First-principles data

Formula	Functional	Result
P/RuAl(110) (single adatom, bare surface)	rev-vdW-DF2	shortest distance to an Ru atom at the most stable adsorption site 2.22 Å; adatom height at the lowest-energy site, relative to the outermost atom of the clean surface 1.63 Å; atoms-in-molecules (AIM) charge at the lowest-energy site -0.37 e; adatom local spin magnetic moment, magnitude, by Hirshfeld analysis at the energetically most favorable site 0.00 Bohr magnetons
silicon adatom on ruthenium (10$\bar{1}$0)	PBEsol	shortest distance to an Ru atom at the transition state of the lowest-barrier hop 2.29 Å; adatom z coordinate at the saddle point of the easiest hop, with the clean surface's topmost atom at z = 0 1.43 Å; Bader charge at the transition state of the lowest-barrier hop 0.41 e; adatom spin moment magnitude (Hirshfeld) at the lowest-barrier hopping saddle point 0.00 Bohr magnetons